Formula  System  Functional  Remark  Infrared intensity (per cell, field normal to the surface) [km/mol]
amorphous SiO₂ with 4.1 OH/nm²  band of the Si-O stretch of OH bonded to Si (mixed with the Si-O stretch of O bonded to Hf and Si; the higher in wavenumber of 2 such; one mode per cell) at the reacting site after the step O-H* + O-HfI3* → (O)2HfI2* + HI (earlier: HfI4 binds at O-H and loses I as HI), lateral cell size 1.5 nm²  DFT (PBEsol)  not checked against measurements; one small patch, and a learned potential made the glass; the product may have lower forms  49